Simulation summary

Crystal  Symmetry  Case  Method  Remark  Result
α-CTa2  -  -  DFT (PBEsol)  -  electronic density of states near the Fermi level (within about 0.2 eV) 0.236 states/eV per atom; mean Fermi speed 4.387 10⁵ m/s
Cu4Zn (110) surface  #87  film 8.2 angstroms in thickness  revPBE  -  electronic density of states near the Fermi level (within about 0.2 eV) 0.309 states/eV per atom
tetragonal Si2W  -  -  WC  -  electronic density of states near the Fermi level (within about 0.2 eV) 0.084 states/eV per atom
WMo  Cmmm  (010) surface, 13.5 Å film  r2SCAN meta-GGA  -  electronic density of states near the Fermi level (within about 0.2 eV) 0.632 states/eV per atom
CuAu-type BiNa (101) surface  -  film 8.5 angstroms in thickness  LDA+SOC  -  electronic density of states near the Fermi level (within about 0.2 eV) 0.398 states/eV per atom
Co2NiSi6 (11-20) surface  #164  film 7.5 angstroms in thickness  DFT (PBEsol)  -  electronic density of states near the Fermi level (within about 0.2 eV) 0.521 states/eV per atom
PdPtSi2 (010) surface  #26  film 5.9 angstroms in thickness  DFT-LDA  -  electronic density of states near the Fermi level (within about 0.2 eV) 0.521 states/eV per atom
BCo  #62  -  DFT (PBEsol)  doubtful  electronic density of states near the Fermi level (within about 0.2 eV) 0.172 states/eV per atom
RhTaTe4  #31  freestanding sheet, 2L  PBE+D3(BJ)  doubtful  electronic density of states near the Fermi level (within about 0.2 eV) 0.165 states/eV per atom
Ge-IV  -  -  DFT-LDA  -  electronic density of states near the Fermi level (within about 0.2 eV) 0.187 states/eV per atom
CGe3Si2 (100) surface  #44  film 7.2 angstroms in thickness  DFT (PBE)  -  electronic density of states near the Fermi level (within about 0.2 eV) 0.201 states/eV per atom
RhSi (001) surface  #14  film 7.7 angstroms in thickness  DFT (PBE)  -  electronic density of states near the Fermi level (within about 0.2 eV) 0.399 states/eV per atom
Co (111) surface  #225  film 10.0 angstroms in thickness  DFT (PBE)  -  electronic density of states near the Fermi level (within about 0.2 eV) 1.092 states/eV per atom; spin polarization P close to the Fermi level -72.36 %; largest on-site spin moment 1.768 μB
rock-salt InN  Fm-3m  (001) surface, 9.3 Å film  WC  -  electronic density of states near the Fermi level (within about 0.2 eV) 0.179 states/eV per atom
AgCuTi4  #123  -  r2SCAN+rVV10  -  electronic density of states near the Fermi level (within about 0.2 eV) 0.550 states/eV per atom
Ge2NiPd (010) surface  #26  film 6.0 angstroms in thickness  DFT (PBEsol)  -  electronic density of states near the Fermi level (within about 0.2 eV) 0.512 states/eV per atom
D019 Ni3Sn (0001) surface  -  film 10.6 angstroms in thickness  optB88-vdW  doubtful  electronic density of states near the Fermi level (within about 0.2 eV) 0.896 states/eV per atom
MoTe2  P21/m  sheet, 3 layers  PBE+D3(BJ)  -  electronic density of states near the Fermi level (within about 0.2 eV) 0.328 states/eV per atom
anti-CdCl2-type CY2 (11-20) surface  -  film 7.2 angstroms in thickness  r2SCAN meta-GGA  -  electronic density of states near the Fermi level (within about 0.2 eV) 0.729 states/eV per atom
CHf2N  #166  -  DFT (PBEsol)  -  electronic density of states near the Fermi level (within about 0.2 eV) 0.228 states/eV per atom
TaNbC  P3m1  (11-20) surface, 6.2 Å film  r2SCAN meta-GGA  -  electronic density of states near the Fermi level (within about 0.2 eV) 0.824 states/eV per atom
hexagonal close-packed Tc (10-10) surface  -  film 14.1 angstroms in thickness  DFT (PBEsol)  doubtful  electronic density of states near the Fermi level (within about 0.2 eV) 1.046 states/eV per atom
BaSn5  P6/mmm  -  DFT-LDA  doubtful  electronic density of states near the Fermi level (within about 0.2 eV) 0.419 states/eV per atom
PbTh  #166  -  r2SCAN meta-GGA  -  electronic density of states near the Fermi level (within about 0.2 eV) 0.754 states/eV per atom; mean Fermi speed 5.143 10⁵ m/s
B33 ZrNi  Cmcm  -  DFT (PBEsol)  -  electronic density of states near the Fermi level (within about 0.2 eV) 0.687 states/eV per atom; mean Fermi speed 3.141 10⁵ m/s
C54 Si2Ti (001) surface  -  film 6.4 angstroms in thickness  DFT-LDA  -  electronic density of states near the Fermi level (within about 0.2 eV) 0.894 states/eV per atom
Hg  -  film with its surfaces parallel to the (101) planes, thickness: approx. 12 Å  DFT (PBE)  doubtful  electronic density of states near the Fermi level (within about 0.2 eV) 0.206 states/eV per atom
FeMo2 (001) surface  #69  film 12.9 angstroms in thickness  PW91  -  electronic density of states near the Fermi level (within about 0.2 eV) 0.871 states/eV per atom; spin polarization P close to the Fermi level 8.36 %; largest on-site spin moment 2.317 μB
CsCl-type IrY (110) surface  -  film 19.1 angstroms in thickness  r2SCAN meta-GGA  doubtful  electronic density of states near the Fermi level (within about 0.2 eV) 0.548 states/eV per atom
AgCu3Pt2 (010) surface  #38  film 7.4 angstroms in thickness  rev-vdW-DF2  doubtful  electronic density of states near the Fermi level (within about 0.2 eV) 0.386 states/eV per atom
AgCo (11-20) surface  #166  film 6.8 angstroms in thickness  DFT (PBE)  -  electronic density of states near the Fermi level (within about 0.2 eV) 1.077 states/eV per atom; spin polarization P close to the Fermi level -68.99 %; largest on-site spin moment 1.873 μB
CN2Ti3 (001) surface  #71  film 13.5 angstroms in thickness  DFT (PBEsol)  -  electronic density of states near the Fermi level (within about 0.2 eV) 0.381 states/eV per atom